DFT results

Crystal & Space group & System & Theory & Result & measured \\
\hline
tetragonal ZrMg₁₄Ca & P4/mmm & neutral missing magnesium atom (VMg) (site 1 of 5), supercell of 32 atoms & DFT (r2SCAN) & mean radial displacement of the defect's first coordination shell (positive outward) -0.025 Å; maximum host-atom displacement 0.100 Å & - \\
Au2Sb & P63/mmc & - & PET-OMat-S (machine-learned potential) & volume 22.4 Å³ per atom & - \\
bixbyite In₂O₃ & Ia3̄ & - & DFT (PBEsol) & a-axis length 10.16 Å & a = 10.118 Å (bcc cubic) \\
Sr2Mg5In3 & P-4m2 & neutral In-on-Sr antisite, 30-atom cell & HSE12s & N(E) within ~0.4 eV of EF 0.408 states/eV per atom & - \\
tetragonal Bi₂O₂Te & I4/mmm & silicon at the tellurium position (SiTe), sublattice concentration 1/5 & hybrid DFT (HSE06) & calculated maximum bandgap in the neighbourhood of the Fermi energy 0.793 eV; calculated gap between the highest occupied and lowest unoccupied levels 0.793 eV & - \\
tetragonal Al₄Mn & I4/m & - & MACE-MPA-0 (machine-learned potential) & Hill-averaged shear modulus GH 62.34 GPa; Young's modulus E in the Hill approximation 151.8 GPa; C11 158.1 GPa; C12 44.47 GPa; C13 60.83 GPa; C33 159.6 GPa & - \\
trigonal InSbSSe₂ & P3m1 & 2D form, 1-layer-thick film & PET-OMat-S+D3(BJ) (machine-learned potential) & E_f -0.38 eV atom⁻¹ & - \\
rhombohedral HgCd₆S₆Se & R3m & - & TPSSh & calculated maximum bandgap in the neighbourhood of the Fermi energy 1.233 eV; calculated gap between the highest occupied and lowest unoccupied levels 1.233 eV & - \\
In2Al3P4Sb & R3m & (11-20) surface, 4.1 Å film & DFT (PBEsol) & electron affinity (EA) 3.75 eV & - \\
tetragonal InIrY₂ & P4/mmm & - & HISS & N(E) within ~0.4 eV of EF 0.430 states/eV per atom & - \\
rhombohedral Al₃VZr₂ & R3̄m & - & DFT (r2SCAN) & a-axis length 5.309 Å; length of lattice vector c 12.98 Å & - \\
rutile VO₂ & - & titanium at the vanadium position (Ti_{V}), sublattice concentration 1/8 & hybrid DFT (HSE06) & M_tot per cell 7 μ_B; largest local magnetic moment (spin contribution) 0.907 μ_B & - \\